Calculated properties

## Hg2SiS4(100) surface (space group I-42m), 8.7 Å thick layer
HSEsol results
remark: doubtful: it includes the strain energy of another functional's geometry
surface formation energy: 0.19 J m⁻²

## barium silver gallium germanide (BaAg2GaGe) (space group P4/nmm), (100) surface plane, 4.5 Å thick layer
HSE06 results
remark: doubtful: it includes the strain energy of another functional's geometry
surface formation energy: 0.68 J m⁻²

## NbIr3 intermetallic (space group Pm-3m), (311) surface plane, 5.9 Å thick layer
HSE06 results
remark: doubtful: it includes the strain energy of another functional's geometry
surface formation energy: 3.71 J m⁻²

## WCo2Ni (space group I-4m2), (100) surface, 3.5 Å film
SevenNet-0 (machine-learned potential) results
surface formation energy: 2.66 J m⁻²